Simulation summary

According to r²SCAN, interstitial molecular O2 in amorphous gallium zinc oxide (Ga:Zn = 1:2) (charge -2, as a peroxide ion, with O bonded to Zn at 1.99 Å, Zn at 2.01 Å, Zn at 2.37 Å, and O bonded to Ga at 2.03 Å, Zn at 2.11 Å) (remark: a learned potential made the glass) has a length of the O-O bond of 1.487 Å, a highest harmonic vibrational frequency of the defect atoms (host fixed) of 838 cm^-1 and a mean Bader atomic charge Q_B of the specified O atoms of -0.72 e.